finite-field PBEsol gives those unreacted O-H bonds that were held in place (4 per cell) around the step Hf-O-H* + InMe3 → Hf-O-InMe2* + CH4 (earlier: HfCl4 binds at O-H and loses Cl as HCl, then H2O replaces the grafted group's Cl with OH, releasing HCl (three times)) on low-cristobalite SiO2(101) (single-silanol coverage: 4.9 nm⁻²) (1.6 nm² cell) (remark: not checked against measurements; noisy force constants; each bond is taken as a local mode) a summed infrared intensity of their stretches (before the step, field normal to the surface) of 32 km/mol.